Simulation summary

- monoclinic mercury plutonium oxide Hg2PuO5 in C2/c, no. 15: r²SCAN ΔE_hull 82 meV per atom, cohesive energy E_c 3.76 eV atom⁻¹, density 9.59 g/cm³, formation energy with SOC -1.510 eV atom⁻¹
- Heusler Au2HfIn: r²SCAN reflectance at 450 nm 51 %, reflectance at 550 nm 60 %, reflectance at 633 nm 64 %, reflectance at 650 nm 65 %